| Crystal | Symmetry | Theory | Volume [Å³ per atom] |
|---|---|---|---|
| Sc2AuAl | Amm2 | r2SCAN meta-GGA | 20.1 |
| Ag3NbCl8 | C222 | r2SCAN+rVV10 | 25.4 |
| Pd3BiSe | Imma | r2SCAN meta-GGA | 19.6 |
| Ca2BiMnO6 | C2/m | r2SCAN+U | 12.6 |
| Na2ErScTe4 | P2/m | r2SCAN+rVV10 | 29.5 |
| CuScSnSe3 | Pnma | r2SCAN meta-GGA | 23.8 |
| NbCrGaC | P-6m2 | r2SCAN meta-GGA | 13.1 |
| Ti3SeCl7 | P3 | r2SCAN+U+rVV10 | 23.7 |
| AgMn2InS4 | I-42m | r2SCAN meta-GGA | 22.9 |
| FeRu2Rh9 | P4/mmm | r2SCAN meta-GGA | 13.6 |
| Ti5FeIr4 | P4/mmm | r2SCAN meta-GGA | 14.5 |
| TaCuGa | I4/mmm | r2SCAN meta-GGA | 14.6 |